DFT results

OsClF3 (P-1, #2) by r²SCAN+rVV10 -> n-type DOS effective mass 9.4 mₑ, Nc at room temperature 7.2e+20 cm⁻³, separation between the lowest conduction band and the next one of the same spin 0.11 eV, effective mass (holes) 38 mₑ, hole DOS effective mass 22 mₑ, hole effective density of states (Nv) at room temperature 2.6e+21 cm⁻³
YCuSnSeS2 (Cmcm) by hybrid DFT (HSE06) -> calculated band gap 1.73 eV
Sc2ZnAl2 (P4/mbm) by DFT (r2SCAN) -> reflectivity at 450 nm 57 %, reflectivity at 550 nm 54 %, reflectivity at 633 nm 55 %, reflectivity at 650 nm 55 %
MgScZr2N4 (Imma) by DFT (r2SCAN) -> hyperbolic window width 0.00 eV, average interband contribution to Im(ε) in the 800–2500 nm range 0.81